Calculated properties

CdCu2S2SnTe2 [No. 5], temperature: 300 by r²SCAN+rVV10 => lattice thermal conductivity in its best direction at 300 K by the Boltzmann equation in r2SCAN 4.14 W/(m K), mean lattice thermal conductivity with one isotope of each element at 300 K by the Boltzmann equation in r2SCAN 3.98 W/(m K), share of the heat-carrying phonons' scattering that is by four-phonon collisions at 300 K by the Boltzmann equation in r2SCAN 17.3 %, free path beyond which half of the heat is carried at 300 K by the Boltzmann equation in r2SCAN 101.7 nm, lattice thermal conductivity along a at 300 K by the Boltzmann equation in r2SCAN 3.83 W/(m K), lattice thermal conductivity along b at 300 K by the Boltzmann equation in r2SCAN 4.14 W/(m K)
N3UZr2 [No. 164], temperature: 300 by r2SCAN meta-GGA (remark: without scattering by electrons or spins; metallic, and in good metals electrons carry most of the heat; the lattice part leaves out scattering by electrons, so may be too high) => lattice thermal conductivity in its best direction at 300 K by the Boltzmann equation in r2SCAN 40.72 W/(m K), mean lattice thermal conductivity with one isotope of each element at 300 K by the Boltzmann equation in r2SCAN 38.48 W/(m K), lattice thermal conductivity along a at 300 K by the Boltzmann equation in r2SCAN 40.72 W/(m K), lattice thermal conductivity along b at 300 K by the Boltzmann equation in r2SCAN 40.72 W/(m K), lattice thermal conductivity along c at 300 K by the Boltzmann equation in r2SCAN 13.31 W/(m K)